Within HSE, Cs2WO2F4 [C2/m] is found to have an a-axis length of 11.16 Å, a unit-cell parameter b of 6.277 Å, a lattice parameter c of 5.153 Å, a crystallographic density Dx of 5.134 g cm⁻³, an avg. NN distance rNN of 2.166 Å and a β (conventional cell) of 92.40 degrees. TaV3Ir2Co4 [Amm2] was studied in r²SCAN, where its computed Eg equals 0.0 eV.